DFT results

crystal, symmetry, method, remark, closest V–V separation [Å]
V, Im-3m, rev-vdW-DF2, has imaginary modes, 2.577